{"compound": "(0001)-oriented β-Si3N4 with 6.0 NH2 and 6.0 NH surface species per nm²", "system": "band of the symmetric C-H stretch of CH3 bonded to C (mixed with the antisymmetric C-H stretch of CH3 bonded to O; 2 modes per cell) at the reacting site after the step N-H* + Hf(MeCp)2Me(OMe) → N-Hf(MeCp)2(OMe)* + CH4, 1.5 nm² supercell", "method": "PBEsol", "remark": "not checked against measurements; the product may have lower forms; rough, from few k-points", "per-cell infrared absorption intensity summed over x and y in the surface plane [km/mol]": 42}
{"compound": "formation of GeCl3 and SiCl4 from GeCl4 and SiCl3 via gas-phase abstraction", "method": "ωB97X-D3(BJ)", "ΔSr(T = 298 K, P = 1 bar) [J/(mol K)]": -1.0, "ΔZPE of reaction [kJ mol⁻¹]": 0.9}
{"compound": "surface reaction I2_ads → 2 I_ads at the Al/Rh-terminated (110) surface of RhAl", "method": "r2SCAN+rVV10//rev-vdW-DF2", "remark": "the same calculation in rev-vdW-DF2 missed its lab check; no saddle, as the path falls straight to the products; a reactant or product has no intact minimum", "barrier along the proposed path, relative to the gas-phase reactant [eV]": -3.40}
{"compound": "SnIrZr", "space_group": "#189", "system": "at the r2SCAN equilibrium geometry", "method": "r2SCAN with spin–orbit coupling", "average Fermi velocity [×10⁵ m/s]": 6.28}
{"compound": "bare InP(110)", "system": "reaction Zn(CH3)2(g) → ZnCH3* + CH3* (dissociative adsorption; ZnCH3 goes to the P atom and CH3 to the In atom) at two top atoms that surface each other across a trough (bare In and bare P), surface cell area 1.47 nm²", "method": "r2SCAN+rVV10", "remark": "not checked against measurements", "adsorption energy before reaction, E(adsorbed) − E(separated) [eV]": -0.99, "reaction energy ΔE, separated reactants → product [eV]": -0.91}
{"compound": "ZnGaInO4", "space_group": "#10", "system": "oxygen-silicon pair (O_i–Si_Ga), Ga and Zn ordered in rows, charge 0, spin 1/2, about C1 symmetry, nucleus: In with 6 O at 2.14 to 2.26 Å, 3.59 Å from the atom with the most spin", "method": "DD-PBE0 on HSE06 geometries", "remark": "this charge is never the stable one", "Voronoi spin population of the atom [electrons]": 0.000}
{"compound": "NiAl", "space_group": "Pm-3m", "system": "Nb on Ni's site", "method": "RPBE + defect scattering theory", "remark": "not checked against measurements", "dρ_0/dc (c → 0) [μΩ cm per at.%]": 19.7}
{"compound": "solid-phase HfCl4", "system": "infinite chains, sp. gr. P2/c, primitive cell containing 2 f.u.", "method": "r2SCAN+rVV10//rev-vdW-DF2", "remark": "the same calculation in rev-vdW-DF2 missed its lab check on differences between like compounds; melting and decomposition are ignored", "vapour pressure at 25 °C expressed as log₁₀(p/Pa)": -3.4, "vapour pressure at 75 °C expressed as log₁₀(p/Pa)": -0.7, "vapour pressure at 125 °C expressed as log₁₀(p/Pa)": 1.2, "vapour pressure at 175 °C expressed as log₁₀(p/Pa)": 2.7, "temperature for a sublimation pressure of 1 Torr [K]": 428}
{"compound": "Ca-substituted Ruddlesden-Popper Sr3Ti2O7 (1 Ca on Sr sites per 2 f.u.)", "system": "stress-free, space group P1, the ideal Ruddlesden-Popper cell's axes a ≤ b", "method": "PBEsol", "remark": "not checked against measurements; includes local shifts around the defects", "average Ti polar off-centering along a [Å]": 0.007, "average b-axis polar displacement of titanium atoms [Å]": 0.032, "mean Ti polar displacement ⟨uc⟩ [Å]": 0.003}
{"compound": "Al3Os2", "space_group": "#139", "system": "stoichiometric compound", "method": "RPBE + transition-state theory with r2SCAN vibrations", "remark": "the same calculation in r2SCAN missed its lab check on diffusion in compounds; uses lower magnetic states in which it wasn't relaxed; a lower path may exist", "activation energy for net-transport (non-tracer) diffusion of Al along the c axis at 300 °C [eV]": 4.12, "log10 D_Al (cm²/s) at 100 °C, ∥ c, net transport, not tracer": -55.8, "log10 D_Al (cm²/s) at 300 °C, ∥ c, net transport, not tracer": -36.4, "log10 D_Al (cm²/s) at 400 °C, ∥ c, net transport, not tracer": -31.0}
{"compound": "CH3 adsorption complex on clean Ru(0001)", "system": "molecularly adsorbed at 0.99 per nm²", "method": "r2SCAN+rVV10", "length of the shortest adsorbate-to-surface C-Ru bond [Å]": 2.28, "largest change in C-H bond length on adsorption [Å]": 0.037}
{"compound": "amorphous In-Ga-Zn oxide (In:Ga:Zn = 2:1:1)", "system": "Ga atom (with a share of the trapped electrons; neighbours O at 1.89, 2.01 and 2.06 Å; nearest metal Ga at 2.63 Å; 1.43 Å from the defect) at an O vacancy (charge 0; the missing O was bonded to 2 Ga and 1 Zn; nearest metals Ga at 1.4 Å, Ga at 1.5 Å, Zn at 2.1 Å, Ga at 2.8 Å and Ga at 3.7 Å)", "method": "HSE06 ΔSCF on r2SCAN geometries", "remark": "not checked against measurements; a learned potential made the glass", "Ga 2p XPS binding energy shift vs. the mean over Ga atoms in the defect-free film [eV]": -0.09}
{"compound": "bcc Mo(110) / 7.5 Cl atoms per nm² / CsCl-type NiAl(110) junction", "system": "written bottom/top, 9:6 surface unit cells matched, mismatch strain up to 2.5%, each crystal twisted by 16° from the previous one (close-packed rows)", "method": "PBEsol + Landauer transport", "remark": "the same calculation in r2SCAN missed its lab check on sharp joins of pure metals; an idealized interface", "area-specific resistance [fΩ m²]": 2.70, "mean electron reflection probability for incidence from the lower Mo [%]": 76.0, "R̄ for electrons incident from the upper NiAl [%]": 73.8, "G/A (Landauer) [×10¹⁵ S/m²]": 0.2777}
{"compound": "gas-phase dissociative electron attachment e⁻ + SnMeF → SnF + CH3⁻", "method": "ωB97M-V//ωB97X-D3(BJ)", "remark": "not checked against measurements", "0 K thermochemical threshold energy [eV]": 2.37}
{"compound": "Si-Ge bond breaking by NH2O⁻(aq) in SiGe modeled as a Si(GeH3)(OH)2-GeH3 cluster", "system": "3 additional explicit H₂O, etchant at 1 mol L⁻¹, associative reaction path", "method": "ωB97M-V/C-PCM//B3LYP-D4", "remark": "this method missed its lab check", "ΔG of the product complex vs. separated reactants (25 °C) [kJ mol⁻¹]": -104.0}
{"compound": "the reaction W(CH3)3(CH)* → W(CH3)2(CH)* + CH3* on W(110)", "method": "optB88-vdW//rev-vdW-DF2", "remark": "the same calculation in rev-vdW-DF2 missed its lab check", "Ea from the adsorbed reactant [eV]": 0.19}